Simulation summary

crystal & symmetry & theory & result & experiment \\
\hline
AgTlTe & F-43m, No. 216 & r2SCAN meta-GGA & mass density 8.33 g/cm³; formation energy with respect to competing phases 81 meV/atom; E_coh per atom 2.59 eV per atom & - \\
TiOF2 & C2/m, No. 12 & r2SCAN meta-GGA & mass density 3.29 g/cm³; E_coh per atom 5.82 eV per atom & TiOF2 (cubic, Pm-3m): density 3.09 g/cm³ (X-ray diffraction) \\
GaZr2N & P6_3/mmc, No. 194 & r2SCAN meta-GGA & mass density 6.86 g/cm³; formation energy with respect to competing phases 61 meV/atom; E_coh per atom 6.02 eV per atom; density of states at the Fermi level 0.31 per eV per atom & - \\
OsScP & Pnma, No. 62 & r2SCAN meta-GGA & mass density 9.74 g/cm³; formation energy with respect to competing phases 66 meV/atom; E_coh per atom 6.24 eV per atom; density of states at the Fermi level 0.26 per eV per atom & - \\
Sr2CaNbSb3O & Pnma & r2SCAN meta-GGA & mass density 4.55 g/cm³; formation energy with respect to competing phases 75 meV/atom; E_coh per atom 4.23 eV per atom & - \\
NbSiSb & P4/nmm, No. 129 & r2SCAN meta-GGA & mass density 7.35 g/cm³; formation energy with respect to competing phases -28 meV/atom; E_coh per atom 5.01 eV per atom; density of states at the Fermi level 0.16 per eV per atom & - \\
Co2BeO4 & Fd-3m, No. 227 & r2SCAN+U & mass density 5.60 g/cm³; formation energy with respect to competing phases 14 meV/atom & - \\
MoMgTe2Cl2 & P3m1, No. 156 & rev-vdW-DF2 & mass density 5.07 g/cm³; formation energy with respect to competing phases 16 meV/atom & - \\
Pd3K2Te4 & R-3m, No. 166 & r2SCAN+rVV10 & mass density 5.35 g/cm³; formation energy with respect to competing phases 28 meV/atom; E_coh per atom 3.45 eV per atom & - \\
CaBaNH & R-3m, No. 166 & r2SCAN+rVV10 & mass density 4.24 g/cm³; E_coh per atom 3.72 eV per atom & - \\
AgSmSe2 & P3m1, No. 156 & r2SCAN+rVV10 & mass density 6.43 g/cm³; formation energy with respect to competing phases 41 meV/atom & - \\
ArCl2 & Ibam, No. 72 & r2SCAN+D3 & mass density 1.76 g/cm³; formation energy with respect to competing phases 28 meV/atom & - \\
Hg2AgSbBr2 & I-42d, No. 122 & r2SCAN meta-GGA & mass density 6.41 g/cm³; formation energy with respect to competing phases 64 meV/atom; E_coh per atom 1.79 eV per atom & - \\
TaNa3O4 & P2/c, No. 13 & r2SCAN meta-GGA & mass density 5.42 g/cm³; formation energy with respect to competing phases 5 meV/atom; E_coh per atom 5.33 eV per atom & - \\
Hf2InN3 & R-3m, No. 166 & r2SCAN+rVV10 & mass density 10.12 g/cm³; formation energy with respect to competing phases 43 meV/atom; E_coh per atom 6.56 eV per atom; density of states at the Fermi level 0.04 per eV per atom & - \\
Zn3CdMg2 & R-3m, No. 166 & r2SCAN meta-GGA & mass density 5.61 g/cm³; formation energy with respect to competing phases 56 meV/atom; E_coh per atom 1.57 eV per atom; density of states at the Fermi level 0.24 per eV per atom & - \\